First-principles data

DFT-PBEsol predicts that monoclinic PbSi2Ge3 [Cm] (remark: doubtful: it includes the strain energy of another functional's geometry) has a formation energy of 0.2 eV per atom.

PBE+rVV10L gives monoclinic NaAgI2O6 [Pc] (remark: doubtful: it includes the strain energy of another functional's geometry) a formation energy of -0.7 eV per atom.

WC gives TaNb2N3 [C2/m] (remark: doubtful: it includes the strain energy of another functional's geometry) a formation energy of -1.3 eV per atom.

DFT (LDA) gives KNCO [R3m] a formation energy of -1.1 eV per atom.

PBEsol+D3 predicts that rhombohedral Cd5S3Te2 [R3m] (remark: doubtful: it includes the strain energy of another functional's geometry) has a formation energy of -0.5 eV per atom.

DFT-PBE predicts that BaTiO3 [Amm2] has a formation energy of -3.1 eV per atom. In experiments on BaTiO3 (P4mm), the formation enthalpy is -394.8 kcal/mol, or -3.424 eV/atom.

MACE-MPA-0 (machine-learned potential) gives hexagonal WAl3N4 [P-6m2] a formation energy of -0.8 eV per atom.

DFT-PBE predicts that HfWO4 [P4/mmm] (remark: doubtful: it includes the strain energy of another functional's geometry) has a formation energy of -2.3 eV per atom.

MACE-MPA-0 (machine-learned potential) predicts that monoclinic lanthanum yttrium oxide (LaYO3) [P21/m] has a formation energy of -3.6 eV per atom.

DFT-PBE gives NiAg [P-6m2] a formation energy of 0.3 eV per atom.

DFT-PBE predicts that orthorhombic SrTaNO2 [Pmc21] (remark: doubtful: it includes the strain energy of another functional's geometry) has a formation energy of -2.4 eV per atom.

MACE-MPA-0 (machine-learned potential) predicts that tetragonal Bi2ScTiO6 [I4/m] has a formation energy of -2.3 eV per atom.

DFT-PBE gives trigonal Au5CoSn6 [P-3m1] a formation energy of -0.2 eV per atom.

DFT-PBEsol predicts that trigonal Zn3S2Se [P3m1] has a formation energy of -0.8 eV per atom.

SevenNet-l3i5 (machine-learned potential) predicts that hexagonal Pd6AlBBi [P-6] has a formation energy of -0.4 eV per atom.

PET-MAD-S 1.6 (machine-learned potential) gives cubic mercury(II) phosphide (Hg3P2) [Pn-3m] a formation energy of 0.5 eV per atom.

r2SCAN+rVV10 predicts that trigonal ScAl3O6 [P-3m1] (remark: doubtful: it includes the strain energy of another functional's geometry) has a formation energy of -3.5 eV per atom.

rev-vdW-DF2 gives trigonal SbB2N3 [P-3m1] a formation energy of 0.0 eV per atom.

MACE-MPA-0 (machine-learned potential) predicts that La4P2Te3 [P-6m2] has a formation energy of -1.0 eV per atom.

PET-MAD-S 1.6 (machine-learned potential) predicts that tetragonal NaGaF4 [I-4m2] has a formation energy of -2.8 eV per atom.

DFT-r2SCAN gives trigonal Mo2RuCo [P3m1] a formation energy of 0.3 eV per atom.

PBEsol+SOC gives rhombohedral HfSiGe2 [R3m] (remark: doubtful: it includes the strain energy of another functional's geometry) a formation energy of 0.3 eV per atom.

RPBE gives NaAu2Cu2P4 [P-3m1] (remark: doubtful: it includes the strain energy of another functional's geometry) a formation energy of 0.0 eV per atom.

DFT (LDA) predicts that tetragonal calcium copper oxychloride (Ca2CuO2Cl2) [I4/mmm] (remark: doubtful: it includes the strain energy of another functional's geometry) has a formation energy of -2.4 eV per atom.

DFT-PBEsol gives monoclinic CdCu4O5 [Cm] a formation energy of -0.6 eV per atom.

PET-OMat-S (machine-learned potential) predicts that orthorhombic NiCuAl4 [Cmmm] has a formation energy of -0.2 eV per atom.

vdW-DF gives orthorhombic Sr2ZrTiO6 [Amm2] (remark: doubtful: it includes the strain energy of another functional's geometry) a formation energy of -3.6 eV per atom.

PET-OMat-S (machine-learned potential) predicts that In2ClBr [Amm2] has a formation energy of -0.9 eV per atom.

PET-MAD-S 1.6 (machine-learned potential) predicts that trigonal InGa2BP4 [P3m1] (P3m1-type order, 10% pairs of dissimilar atoms) has a formation energy of -0.2 eV per atom.

DFT-PBEsol gives hexagonal Ru2Si [P-62m] a formation energy of -0.3 eV per atom.

DFT-PBE predicts that tetragonal Mo5As4 [I4/m] has a formation energy of -0.3 eV per atom.

MACE-MPA-0 (machine-learned potential) predicts that K2Mn2PAs [P4mm] (remark: doubtful: it relaxed to a cell whose proportions differ from the given one's by over 8%) has a formation energy of -0.4 eV per atom.